Nb2Cr2C3 (C2/m) by DFT-PBEsol -> incompressibility 256 GPa